With SevenNet-l3i5 (machine-learned potential), we obtain for trigonal Sn3Pb3Si2 [P3m1, #156] a volume per atom of 35.1 Å3/atom. With PBE0@PBE, we obtain for rhombohedral InGaSe2 [R3m, #160] (ε_biax = -1.6% in the (0001) plane) a calculated minimum direct band gap of 1.774 eV. With GGA-PBE, we obtain for DyNi3Ga2 [P-62m] an a-axis lattice constant of 8.766 angstrom and a lattice constant c of 4.073 angstrom. With r2SCAN meta-GGA, we obtain for Tl2KVF6 [Fm-3m] a DOS within ~0.2 eV of E_F of 0.750 states/eV per atom, a spin polarization near the Fermi level of 100 % and a largest local spin magnetic moment μ_spin of 1.831 μ_B. Calculations on tetragonal tantalum monoarsenide [I4_1md, #109] with PET-OMAD-S (machine-learned potential) yield an E_f of -0.60 eV per atom. Calculations on NaH [Fm-3m] (-0.5% biaxial strain in the (001) plane) with HSE06@PBE yield a calculated minimum direct band gap of 5.829 eV. With r2SCAN meta-GGA, we obtain for tetragonal caesium superoxide (+2% biaxial strain in (001), no Poisson relaxation) a DOS within ~0.2 eV of E_F of 2.330 states/eV per atom, a mean Fermi speed of 0.906 10⁵ m/s, a total energy per atom referenced to zero strain of 3.147 meV per atom and a half-trace of the in-plane stress tensor (compression negative) of 1.012 GPa. With DFT-LDA, we obtain for rhombohedral Al5Ga2N7 [R3m, #160] (remark: doubtful: it includes the strain energy of another functional's geometry) an E_f of -1.48 eV per atom. Calculations on MnIrGa2 [P4/mmm] (+1% uniaxial strain along [100]) with GGA-PBEsol yield a volume per atom of 13.4 Å3/atom. Calculations on trigonal Al4TeSe2S [P3m1, #156] (in the Ga4TeSe2S lattice) with PBE+D3(BJ) yield a lowest zone-center optical phonon frequency (negative if imaginary) of 28.56 cm⁻¹. With MACE-MPA-0+D3(BJ) (machine-learned potential), we obtain for tetragonal HgZnTe2 [P-4m2, #115] (in the CdZnTe2 lattice) a lowest zone-center optical phonon frequency (negative if imaginary) of 25.81 cm⁻¹. Calculations on cubic perovskite caesium lead bromide (ε_[110] = -2.4%, uniaxial) with rSCAN yield a calculated bandgap energy of 2.07 eV. With GGA-PBEsol, we obtain for tetragonal TaMoCuAl5 [P4/mmm, #123] a C33 of 273.9 GPa, a C44 of 105.0 GPa, a Poisson's ratio (Hill) of 0.235, a longitudinal sound velocity v_l (polycrystalline) of 6.420 km s⁻¹, a speed of sound (shear waves, polycrystal) of 3.779 km s⁻¹ and a Θ_D (elastic) of 506.5 K. With r2SCAN meta-GGA, we obtain for rhombohedral VWCN [R3m, #160] (ε_[0001] = -2%, uniaxial) an a-axis lattice constant of 3.043 angstrom, a lattice constant c of 14.52 angstrom, a density of 11.15 g/cm^3, a mean nearest-neighbor separation of 2.066 angstrom, a shortest W–neighbor distance in the first coordination shell of 2.130 angstrom and a maximum first-shell W–neighbour separation r_max of 2.171 angstrom. Calculations on cubic SnGe [F-43m, #216] (at 1.5 GPa) with GGA-PBEsol yield a volume per atom of 28.0 Å3/atom. With EAM (force field), we obtain for rhombohedral TiTa6 [R-3, #148] (+2.25% biaxial strain in (0001), no Poisson relaxation) a total energy per atom referenced to zero strain of 21.16 meV per atom and a half-trace of the in-plane stress tensor (compression negative) of 7.910 GPa. With GGA-PBE, we obtain for Co3Fe [P-3m1] a direction-averaged ρλ of 6.602 10⁻¹⁶ Ω m², a basal-plane resistivity scaling figure of merit (ρ_0λ) of 6.970 10⁻¹⁶ Ω m² and a c-axis resistivity–mean free path product of 5.971 10⁻¹⁶ Ω m². Calculations on tetragonal CaMnSn [P4/nmm, #129] with WC+SOC (remark: not the ground state) yield a calculated bandgap energy of 0.00 eV. With GGA-PBE, we obtain for tetragonal Ti4Cu5Ni [P4/mmm, #123] (in the Ti4Co5Ni lattice) a spin polarization near the Fermi level of 5.61 %. Calculations on trigonal Cd3ZnSe3Te [P3m1, #156] with PET-OMAD-S (machine-learned potential) (remark: without LO-TO splitting) yield a maximum zone-center phonon frequency (no LO-TO splitting) of 216 cm⁻¹. With HSE06@PBE, we obtain for triclinic Si2As3PO14 [P1, #1] (ε_biax = -1% in the (001) plane) a calculated minimum direct band gap of 4.824 eV. Calculations on tetragonal WTiO4 [P-4m2, #115] with GGA-PBE yield a DOS within ~0.2 eV of E_F of 1.085 states/eV per atom, a spin polarization near the Fermi level of 33.01 % and a largest local spin magnetic moment μ_spin of 0.341 μ_B. With AM05, we obtain for monoclinic Ag2In2Sb [Cm, #8] an E_f of 0.07 eV per atom. Calculations on monoclinic Sc5InAlN7 [Cm, #8] (ε_biax = -2.4% in the (001) plane) with r2SCAN meta-GGA yield a reciprocal of the direction-averaged inverse hole effective mass of 0.572 m₀ and a half-trace of the in-plane stress tensor (compression negative) of -12.50 GPa. Calculations on Pb2ZnI6 [P3m1] with PBEsol+D3 yield a reciprocal of the direction-averaged inverse hole effective mass of 0.433 m₀. Calculations on MoAg6 [Fm-3m] (-1.5% uniaxial strain along [111], other dimensions held) with GGA-PBEsol yield a net magnetic moment μ of 0.57 μ_B/atom. With GGA-PBE, we obtain for orthorhombic Ge2N2O [Cmc2_1, #36] an E_f of -0.50 eV per atom. With BLYP, we obtain for L11 PtCu [R-3m, #166] (ε_biax = -1% in the (0001) plane) a DOS within ~0.2 eV of E_F of 0.436 states/eV per atom, a mean Fermi speed of 7.423 10⁵ m/s and a half-trace of the in-plane stress tensor (compression negative) of -2.881 GPa. Calculations on monoclinic Mg3Zn5Se8 [Pm, #6] with HSE06@PBE yield a calculated minimum direct band gap of 2.699 eV. Calculations on Ba2ScNbO6 [P4/mmm] with r2SCAN meta-GGA yield a volume per atom of 14.1 Å3/atom. With r2SCAN meta-GGA, we obtain for tetragonal K2TaSbO6 [P4/mmm, #123] a calculated bandgap energy of 1.28 eV. Calculations on Ni2SSe [P-6m2] (at 3 GPa) with GGA-PBEsol (remark: without LO-TO splitting) yield a maximum zone-center phonon frequency (no LO-TO splitting) of 255 cm⁻¹.